Computed values

Q: What does r2SCAN+rVV10 give for the etch step (*O)2SiF2 + HF(g) + HF(g) → (*O)SiF3 + *OH + HF(g) (HF breaking the Si-O back bond, with a second HF as the proton's relay) on hydroxylated (0001) surface of α-quartz SiO2 with 9.7 geminal silanol groups nm⁻² (1.44 nm² supercell) (remark: not checked against measurements)?
A: The coadsorption energy of the two molecules before reaction (negative = bound) is -1.21 eV, the ΔE_rxn (separated reactants → separated products) is -0.09 eV, the ΔE (separated reactants → separated products, best site) is -0.45 eV and the energy of reaction from the isolated reactants to the adsorbed products, without desorption is -0.54 eV.

Q: What does ωB97M-V//ωB97X-D3(BJ) give for the Cl-loss channel forming TaCl4(OH2)⁻ in DEA to gaseous TaCl5(OH2) (remark: not checked against measurements)?
A: The thermodynamic threshold energy at 0 K is 1.80 eV.